Calculated properties

Ru3Rh (Imm2) was studied in r²SCAN, where its mean density of states in a window of roughly ±0.2 eV centred on EF equals 0.865 states/eV per atom and its average electron speed at the Fermi level equals 5.346 10⁵ m/s.
The (11-20) facet of TaCrB4 (P6/mmm) (6.1-Å-thick slab) was studied in GGA-PBEsol, where its mean density of states in a window of roughly ±0.2 eV centred on EF equals 0.403 states/eV per atom and its max. atomic spin moment ms equals 0.000 μ_B.